Calculated properties

SnPbCdSe2Te in Imm2 / r2SCAN+SOC (remark: doubtful: it includes the strain energy of another functional's geometry) / enthalpy of mixing ΔH_mix from the Immm end members Pb2SnSe2Te and Cd2SnSe2Te 8.478 meV/atom